## ordered Na0.5Li0.5Se0.25S0.75 (P3m1)
PBE+D3 results
E_form: -0.95 eV/atom

## ordered Mg0.2Zn0.8S (I-4), (1 0 0)-oriented surface, 12.8 Å film
r²SCAN+rVV10 results
computed energy band gap: 2.09 eV